DFT results

Mg2CrTaN4 (P2/m) was studied in r2SCAN (remark: doubtful: it includes the strain energy of another functional's geometry), where its energy of formation equals -1.23 eV/atom.
Within PET-MAD-S 1.6 (machine-learned potential), Al2N2NbTi3 (#156) (remark: without LO-TO splitting) is found to have a top optical phonon of 597 cm-1.
Within SCAN, Ge4S3Te (Amm2) is found to have a calculated smallest direct gap of 0.283 eV.
BaSrNiSbO6 (F-43m) (-1% biaxial strain in the (001) plane) was studied in BLYP, where its density of states within about 0.2 eV of the Fermi level equals 0.174 states/eV per atom.
Within PET-OMat-S (machine-learned potential), Au3BiCo2In2 (#25) is found to have a volume of 19.6 Å³/atom.
Within HISS, Ge4HfV6Zr (#38) (-2.4% biaxial strain in the (001) plane) is found to have a calculated band gap of 0.00 eV.
Within rVV10, C7H5IO2 (P21) (at 3 GPa) is found to have a lowest optical phonon at the zone centre (negative if imaginary) of 39.58 cm⁻¹.
Within PBEsol, Ba2FeF6 (I4/mmm) (spins ferromagnetic) is found to have a net moment of 0.44 μB/atom.
Within N12-SX, Cd3Pb2Se5 (#44) is found to have a calculated smallest direct gap of 2.421 eV.
Within vdW-DF3-opt2, CuHg2InS4 (#8) is found to have a calculated band gap of 0.00 eV.
Within HSE06+D3, C14H24Ge2 (C2/m) is found to have a density of 1.399 g/cm³, a mean distance to the nearest neighbour of 1.135 Å, a lattice constant b of 10.60 Å, a lattice constant c of 5.612 Å, a β of the conventional cell of 107.2 ° and a mean distance from the Ge site to its 4 nearest neighbours of 1.934 Å.
V2MoS8 (Cmm2) (at 1 GPa) was studied in rev-vdW-DF2, where its density of states within about 0.4 eV of the Fermi level equals 0.370 states/eV per atom.